a-Si₃N₄ with F and NH after structural rearrangement, one impact of a neutral 35 eV Ar atom, impinging along the normal, aimed 0.1 Å from the highest Si, with the line 0.69 Å from an F atom 0.6 Å over the top and 0.10 Å from an Si atom 0.8 Å under the top, surface at 0 K, depths below the host's highest atom (above it negative) by r2SCAN molecular dynamics (remark: one trajectory, not a mean; a learned potential made the glass) -> depth of the projectile (at 33.1 fs) -0.70 Å, depth of the projectile (at 48.8 fs) -0.27 Å, depth of the projectile (at 84.1 fs) -0.64 Å, depth of the projectile (at 99.6 fs) -0.98 Å, depth of the projectile (at 115.3 fs) -1.36 Å, depth of the projectile (at 145.9 fs) -2.11 Å
Si(100)-(2×1) surface with all dimers doubly occupied by F (one per dimer atom), one impact of a neutral 50 eV Ar atom, 75° from the surface normal, b = 1.24 Å from F (1.5 Å above the top) and b = 0.74 Å from F (1.5 Å above the top), T_slab = 0 K, depth below the uppermost host atom, negative above by r2SCAN molecular dynamics (remark: one trajectory, not a mean) -> depth of the projectile (at 0.8 fs) -4.26 Å, depth of the projectile (at 5 fs) -4.09 Å, depth of the projectile (at 9.2 fs) -3.93 Å, depth of the projectile (at 13.4 fs) -3.76 Å, depth of the projectile (at 17.6 fs) -3.60 Å, depth of the projectile (at 21.8 fs) -3.45 Å